Computed values

r2SCAN run on AuGeP2 (I-42d) finished: ε2 at 0.5 eV excluding the intraband (Drude) term = 41, ε2 at 0.75 eV excluding the intraband (Drude) term = 20, ε2 at 1 eV excluding the intraband (Drude) term = 13, ε2 at 1.25 eV excluding the intraband (Drude) term = 9.5, ε2 at 1.5 eV excluding the intraband (Drude) term = 7.7, ε2 at 2 eV excluding the intraband (Drude) term = 8.1
r2SCAN run on tetragonal Hf₉InSn₂ (P4/mmm, no. 123) finished: ε2 at 3 eV excluding the intraband (Drude) term = 14, ε2 at 5 eV excluding the intraband (Drude) term = 8.5
r2SCAN run on monoclinic La₈Ag₂In (C2/m, no. 12) finished: ε2 at 0.5 eV excluding the intraband (Drude) term = 91, ε2 at 0.75 eV excluding the intraband (Drude) term = 63, ε2 at 1 eV excluding the intraband (Drude) term = 45, ε2 at 1.25 eV excluding the intraband (Drude) term = 39, ε2 at 1.5 eV excluding the intraband (Drude) term = 32, ε2 at 2 eV excluding the intraband (Drude) term = 21
r2SCAN run on trigonal YMgCu₂Si₂ (P-3m1, no. 164) finished: ε2 at 3 eV excluding the intraband (Drude) term = 16, ε2 at 5 eV excluding the intraband (Drude) term = 9.2
r2SCAN run on rhombohedral Hf₃TaAl₈ (R3m, no. 160) finished: ε2 at 3 eV excluding the intraband (Drude) term = 18, ε2 at 5 eV excluding the intraband (Drude) term = 11
r2SCAN run on orthorhombic Sr₂RuIrIn₄ (Amm2, no. 38) finished: ε2 at 0.5 eV excluding the intraband (Drude) term = 58, ε2 at 0.75 eV excluding the intraband (Drude) term = 33, ε2 at 1 eV excluding the intraband (Drude) term = 27, ε2 at 1.25 eV excluding the intraband (Drude) term = 24, ε2 at 1.5 eV excluding the intraband (Drude) term = 19, ε2 at 2 eV excluding the intraband (Drude) term = 14
r2SCAN run on monoclinic La₃RuC₄ (C2/m, no. 12) finished: ε2 at 0.5 eV excluding the intraband (Drude) term = 45, ε2 at 0.75 eV excluding the intraband (Drude) term = 35, ε2 at 1 eV excluding the intraband (Drude) term = 36, ε2 at 1.25 eV excluding the intraband (Drude) term = 29, ε2 at 1.5 eV excluding the intraband (Drude) term = 18, ε2 at 2 eV excluding the intraband (Drude) term = 14
r2SCAN run on monoclinic Ca₂Rh₂GaSn₃ (Cm, no. 8) finished: ε2 at 0.5 eV excluding the intraband (Drude) term = 53, ε2 at 0.75 eV excluding the intraband (Drude) term = 36, ε2 at 1 eV excluding the intraband (Drude) term = 25, ε2 at 1.25 eV excluding the intraband (Drude) term = 20, ε2 at 1.5 eV excluding the intraband (Drude) term = 17, ε2 at 2 eV excluding the intraband (Drude) term = 12